Simulation summary

Task: estimate the HSE06 result for ThHfN2Te (#119).
Answer: calculated Eg 1.96 eV

Task: estimate the r2SCAN result for Sc2SeS (R3m).
Answer: magnetization M 0.00 μB per atom

Q: What does r2SCAN give for Sc8NiRuPd5Hg (P4/nmm)?
A: The modulus of elasticity in shear is 41 GPa and the modulus of elasticity in tension is 109 GPa.

Task: estimate the r2SCAN result for a H interstitial (H_i) in Lu12V8C19 (#166).
Answer: binding energy of a single interstitial H atom 1.09 eV, ΔV_rel(H_i) -1.2 Å^3 and change in total magnetic moment of the cell on adding one H atom 0.00 Bohr magnetons

Q: What does r2SCAN give for the (311) face of TaBe2 (#227)?
A: The surface energy per unit area is 2.78 J m⁻².

Q: What does r2SCAN give for Ti4Ge4AsTe3 (#99)?
A: The calculated Eg is 0.00 eV.

Task: estimate the r2SCANh result for Cu16AuIn8Al7S32 (#81).
Answer: V/N 19.9 Å3/atom

Task: estimate the r2SCAN+rVV10 result for Pr2Si2C9 (#191).
Answer: mass per unit volume 4.46 g/cm3, energy above the convex hull of competing phases 29 meV atom⁻¹ and density of states at the Fermi energy 0.29 per eV per atom

Task: estimate the r2SCAN result for the (001) surface of GaAl3O6 (Pc).
Answer: surface energy per unit area 1.72 J m⁻²

Q: What does HSE06 give for H2Si4C4O (#166)?
A: The calculated minimum direct energy gap is 5.41 eV.

Q: What does r2SCAN+U give for MnTi3O8 (#3)?
A: The largest local moment is 2.59 Bohr magnetons, the magnetization is 0.00 T and the ferromagnetic stabilization energy relative to the lowest competing magnetic order is -5 meV per magnetic atom.

Q: What does r2SCAN give for ZnBrCl (I212121)?
A: The mass per unit volume is 3.53 g/cm3 and the cohesive energy Ec is 2.58 eV per atom.

Task: estimate the r2SCAN result for NdBN3H3 (#176).
Answer: E_f -0.91 eV per atom

Task: estimate the r2SCAN+rVV10 result for the (10-1) surface of MnIn23As8Se23Br (Cm).
Answer: surface energy per unit area 0.56 J m⁻²

Q: What does HSE06 give for MgGa2O4 (#74)?
A: The magnetization M is 0.00 μB per atom.

Task: estimate the r2SCAN+U result for Al3VO6 (#2).
Answer: compression modulus 196 GPa

Task: estimate the r2SCAN+U result for ordered Na0.5Li0.5CaMnV2P3O12 (#1).
Answer: calculated Eg 2.45 eV

Q: What does r2SCAN give for HfTa3Ni2 (Fmm2)?
A: The modulus of elasticity in shear is 59 GPa and the modulus of elasticity in tension is 163 GPa.

Task: estimate the r2SCAN+rVV10 result for Be3PON3 (Cmc21).
Answer: mass per unit volume 3.19 g/cm3, energy above the convex hull of competing phases 14 meV atom⁻¹ and cohesive energy Ec 5.72 eV per atom

Task: estimate the r2SCAN result for the (01-12) surface of Pt3AgSn4 (P-3m1).
Answer: surface energy per unit area 0.91 J m⁻²

Task: estimate the r2SCAN+rVV10 result for Zn2NiRe2TeO14 (#163).
Answer: V/N 12.5 Å3/atom

Task: estimate the r2SCAN result for Mg5Sc2O8 (Immm).
Answer: mass per unit volume 3.60 g/cm3 and cohesive energy Ec 5.77 eV per atom

Q: What does r2SCAN give for Cs5F4 (P-3m1)?
A: The V/N is 33.4 Å3/atom.

Task: estimate the r2SCAN result for Heusler Pd2MnSb.
Answer: E_f -0.45 eV per atom

Q: What does r2SCAN give for Ti8W17Al7 (#225)?
A: The mass per unit volume is 12.17 g/cm3, the energy above the convex hull of competing phases is 140 meV atom⁻¹, the cohesive energy Ec is 6.27 eV per atom and the density of states at the Fermi energy is 0.88 per eV per atom.

Q: What does r2SCAN give for the (11-20) face of Nb15VMn15Si (#160) (without spin polarization)?
A: The surface energy per unit area is 2.75 J m⁻².

Q: What does r2SCAN+rVV10 give for a Cu interstitial (Cu_i) in Li10PbHg5Sn4Te20 (#82)?
A: The change in total magnetic moment of the cell on adding one Cu atom is 0.00 Bohr magnetons.

Q: What does r2SCAN give for Y4MgW2O12 (#12)?
A: The V/N is 12.8 Å3/atom.

Task: estimate the r2SCAN result for Ce2ZnZr5N10 (#8).
Answer: compression modulus 194 GPa

Q: What does RPA, on RPBE's structures give for the (001) face of HfSiAs (#129) (sites: 1)?
A: The adsorption energy ΔE_ads of H at the random-phase approximation (RPA) level is -0.30 eV.

Task: estimate the r2SCAN result for the (11-1) face of Sc7RhO12 (#15).
Answer: surface energy per unit area 1.22 J m⁻²

Q: What does r2SCAN give for GaAl5O9 (P-3)?
A: The mass per unit volume is 4.44 g/cm3, the energy above the convex hull of competing phases is 9 meV atom⁻¹ and the cohesive energy Ec is 6.19 eV per atom.